Simulation summary

formula	space group	method	elastic constant C33 [GPa]	elastic constant C44 [GPa]	Poisson's ratio (Hill average)	longitudinal speed of sound in a polycrystal [km/s]	transverse speed of sound in a polycrystal [km/s]	elastic Debye temperature [K]
Al4NP2Bi	P-4m2	DFT (PBEsol)	92.10	30.71	0.358	5.340	2.514	313.5